First-principles data

Task: estimate the ωB97X-D3(BJ) result for gaseous Si(SH)2⁺ (doublet, cation of: bis(sulfanyl)silicon).
Answer: Si–S interatomic distance (central atom to ligand) 2.048 Å and θ(S–Si–S) 117 degrees